First-principles data

H_i in a-In-Ga-Zn-O (In:Ga:Zn = 3:2:1)
functional: HSE06
remark: a learned potential made the glass; not checked against measurements; the RPA puts such levels lower in energy; some of its traps are shallow in r2SCAN, and may ionise in a larger cell
inter-sample standard deviation of the +1/-1 thermodynamic charge transition level, between the lowest-energy sites of each charge state: 0.17 eV

cleavage of iodine from surface-bound SiIOCH(CH₃)₂, with SiOCH(CH₃)₂ and I both staying adsorbed, on C54-TiSi₂(111) terminated by silicon
functional: optB88-vdW//rev-vdW-DF2
remark: the same calculation in rev-vdW-DF2 missed its lab check; no saddle, as the path falls straight to the products
peak energy of the proposed reaction pathway with respect to the adsorbed reactant: 0.41 eV

melt-quenched amorphous InGaZnO₄ (quench rate 3 K/ps), O atom (bonded to 1 In, 2 Ga and 1 Zn; 2.79 Å from the defect) at an O vacancy holding two H (charge +2; as one H on metal and a hydroxyl; the missing O was bonded to 3 Ga; nearest metals Ga at 1.6 Å, Ga at 2.1 Å, Ga at 2.7 Å, Ga at 2.9 Å and In at 3.4 Å)
functional: LAK on r2SCAN geometries
remark: such values missed their lab check; a learned potential made the glass; includes a lasting rearrangement of the glass; the sign means little, as η is near 1
¹⁷O quadrupole coupling C_Q (eQV_zz/h): 3.00 MHz

MoCl₂* → MoCl* + Cl* on Mo(111)
functional: r2SCAN+rVV10//rev-vdW-DF2
remark: the same calculation in rev-vdW-DF2 missed its lab check
forward activation barrier from the adsorbed reactant: 0.24 eV

the reaction Ru(dmbd)(CO)3* → Ru(dmbd)(CO)2* + CO* on Ru(10-11), dmbd: 2,3-dimethylbutadiene
functional: harmonic transition-state theory on r2SCAN+rVV10//rev-vdW-DF2
remark: the same calculation in rev-vdW-DF2 missed its lab check on barriers; it probably has a faster way to split
log10 k_f(200 °C) in s⁻¹: 12.5
log10 k_f(300 °C) in s⁻¹: 12.5
log10 k_f(400 °C) in s⁻¹: 12.6
log₁₀(k_−1/s⁻¹), reverse step, per site with θ = 1 for each reacting adsorbate, T = 300 °C: 7.0
log10 γ at 300 °C, γ = reaction probability per gas-surface collision: 0.0

gaseous GaHEt, name: ethylhydridogallium
functional: ωB97M-V//ωB97X-D3(BJ)
Ga 4p character of the excess-electron orbital in the relaxed anion: 46 %
Ga 4s character of the excess-electron orbital in the relaxed anion: 26 %
C 2p character of the excess-electron orbital in the relaxed anion: 11 %
H 1s character of the excess-electron orbital in the relaxed anion: 10 %
fraction of the relaxed anion's excess-electron orbital outside the occupied free-atom shells: 4 %
root-mean-square radius of the excess electron's orbital at the optimized anion geometry: 2.1 Å

cubic Fe (#229), tensile loading in the [111] direction, uniaxial stress state
functional: PBEsol
strain energy at 15% tensile strain: 139.9 meV/atom
strain energy at 17.5% tensile strain: 181.5 meV/atom
strain energy at 20% tensile strain: 226.4 meV/atom
strain energy at 22.5% tensile strain: 273.6 meV/atom

dissociation of CCl₂Br₂⁻ into CClBr₂ and Cl⁻ in the gas phase
functional: ωB97M-V//ωB97X-D3(BJ)
remark: not checked against measurements
energy of dissociation at 0 K: 0.78 eV